{"formula": "Cs4AuBr3", "sg": "Cmmm", "case": "Te substituting for Br (site 1 of 2), 1 in 12", "xc": "mBEEF", "cell spin magnetic moment [μB]": 1.002, "highest spin magnetic moment among all atomic sites [μB]": 0.448}